We ran PBE+D3(BJ) on skippenite (Bi$_{2}$Se$_{2}$Te) (ε_[11$\bar{2}$0] = -0.8%, uniaxial) and found that its ρ is 7.860 g cm⁻³, its avg. NN distance r$_{NN}$ is 2.943 Å, its shortest Bi–X distance (X in the first shell) is 2.874 Å and its maximum distance from Bi to its first-shell neighbors is 3.220 Å. Measurements on unstrained Bi2Se2Te (skippenite, R-3m) find a density of 7.94 g/cm³ (calculated from X-ray cell).
When CdAg$_{2}$Li [No. 225] is calculated with PET-MAD-S 1.6 (machine-learned potential), the cell volume per atom is 17.5 Å^3/atom.
When Co$_{6}$Rh [No. 63] is calculated with vdW-DF-cx, the net spin moment is 1.53 μ_B/atom.
When HfZrPbCaO$_{6}$ [No. 82] is calculated with MACE-MPA-0+D3(BJ) (machine-learned potential) (remark: without LO-TO splitting), the highest optical phonon frequency at Γ is 787 1/cm.